Computed values

We ran HSE on a Ge dangling bond (backed by three Ge) with B in place of the Ge near the interface of GeO2 on Ge(001) (0.8 Å into the Ge from interface 1) (remark: one site in one model; not checked against measurements) and found that its passivation reaction energy (negative if exothermic) exchanging atoms with α-rhombohedral B and Ge (Fermi level at mid-gap of Ge) is 1.06 eV.